Simulation summary

At the r2SCAN level, MnTiSe₂ (space group P3̄m1) shows a ΔEf of -1.1 eV per atom. At the r²SCAN+rVV10 level, CsMnO₂ (space group Cmcm) shows a ΔEf of -1.9 eV per atom.